First-principles data

formula & system & theory & remark & result \\
\hline
V_O + S near the interface of a-HfO$_2$ on a-In$_3$GaZn$_2$O$_8$ & 0.5 Å into the a-In$_3$GaZn$_2$O$_8$ from interface 1 & TASK & one site in one model; a metastable level in HSE06; the glass itself may hold the carrier; includes a wider rearrangement of the stack; the same calculation in HSE06 missed its lab check & transition level above valence band of amorphous In3GaZn2O8 (+4/+3) 1.86 eV \\
V_O defect in the interface region of a-Al$_2$O$_3$ on a-In$_3$GaZn$_2$O$_8$ & 0.4 Å from interface 1 in a-Al$_2$O$_3$, coordinated by 3 Al & HSE06 hybrid DFT & one site in one model; one charge is only metastable; this method missed its lab check & transition level above valence band of amorphous In3GaZn2O8 (+1/0) 2.82 eV; transition level below conduction band of amorphous In3GaZn2O8 (+1/0) -0.55 eV; transition level above valence band of amorphous Al2O3 (+1/0) 2.66 eV; transition level below conduction band of amorphous Al2O3 (+1/0) 2.78 eV \\